Simulation summary

With ωB97M-V//r²SCAN+rVV10, we obtain for HBr adsorbed on α-quartz SiO2(10-10) with 7.6 vicinal silanols per nm² (molecular adsorbate, areal density 0.76 nm⁻²) (remark: the same calculation in r2SCAN+rVV10 missed its lab check) an adsorbate binding energy Eb (more negative = stronger binding) of -0.25 eV.